Simulation summary

rev-vdW-DF2 run on CHCHCCO_ads on copper (111) finished: minimum adsorbate–surface C–Cu distance = 1.98 Å, length of the C–H bond in the adsorbed state = 1.10 Å, maximum C-C bond length within the adsorbate = 1.46 Å, length of the C–O bond in the adsorbed state = 1.17 Å